When the (110) V2MoCr surface in Fm-3m, no. 225 (12.6 Å film) is calculated with hybrid DFT (HSE06), the calculated bandgap is 0.00 eV.

When a neutral gallium vacancy (site 1 of 4) in InGa2P3 in P3m1, no. 156 (36-atom cell) is calculated with r2SCANh (remark: doubtful: a hybrid seldom loses a moment, so this one has probably kept a false state from its start), the calculated width of the largest electronic gap close to E_F is 1.110 eV, the calculated electronic gap between occupied and empty levels is 0.000 eV, the total magnetization of the cell is 0.000 μB and the maximum atom-resolved spin moment is 0.003 μB.

We ran DFT (r2SCAN) on the (100) surface of Ni4Cu3Al in I4/mmm (9.0 Å film) and found that its E_surf is 2.18 J m⁻².

When the (0001) surface of Bi2S3 (bismuth sulfide) in R-3c, no. 167 (9.3 Å film) is calculated with PBEsol+D3(BJ) (remark: doubtful: it includes the strain energy of another functional's geometry), the E_surf is 0.62 J m⁻².